compound  symmetry  case  theory  remark  result  measured
Sc₄YAl₃N₈  R3m  -  PBEsol  -  enthalpy of formation -1.7 eV per atom  -
TiZr₂Ag  Cmmm  -  HSE06  -  cell volume per atom 20 A^3/atom  -
Y₂ScPt₆Pd₃  C2/m  -  SOGGA11  -  cell volume per atom 17 A^3/atom  -
MgSiN₂  P3m1  -  rMS-RPBEl  -  calculated band-gap energy 1.8 eV  MgSiN2 (Pna21): band gap 5.6 eV (X-ray emission and absorption)
Ga₃AlAsSb₃  Pmm2  +1.2% (100) biaxial strain  LDA  -  calculated band-gap energy 0.0 eV  -
Th2NAsO  P3m1  +0.5% biaxial strain in the (0001) plane  PBEsol  -  strain energy Es 0.745 meV per atom; ⟨σ∥⟩ (tension positive) 1.223 GPa  -
In2AsSb  P-4m2  -  PBEsol  doubtful  crystal density 5.639 g cm⁻³  -
K₂InBiCl₆  R3  [112̄0], [0001] shear strain component = +1.12%  PBEsol  -  static dielectric constant κ 15  -